compound & space group & case & theory & walk-off angle along the optimal phase-matching direction at 1550 nm [deg] & optical birefringence at 1550 nm & min. phase-matched λ$_{2ω}$ [nm] \\
\hline
Au$_2$ZnBr$_4$ & Ima2 & wavelength: 1550 & crystal optics for second-harmonic generation (r2SCAN+rVV10's bands, shifted to HSE06's gap) & 7.3 & 0.241 & 365 \\
Ti$_3$Y$_2$O$_9$ & Cc & wavelength: 1550 & crystal optics for second-harmonic generation (r2SCAN's bands, shifted to HSE06's gap) & 0.4 & 0.042 & 659 \\
Cs2Sn2O3 & R3m & wavelength: 1550 & crystal optics for second-harmonic generation (r2SCAN+rVV10's bands, shifted to HSE06's gap) & 4.5 & 0.143 & 398 \\
NaAsS$_2$ & P2$_1$ & wavelength: 1550 & crystal optics for second-harmonic generation (r2SCAN's bands, shifted to HSE06's gap) & 7.8 & 0.494 & 584 \\
Ba2TiO3(TeO3) & R3m & wavelength: 1550 & crystal optics for second-harmonic generation (r2SCAN's bands, shifted to HSE06's gap) & 3.5 & 0.128 & 387 \\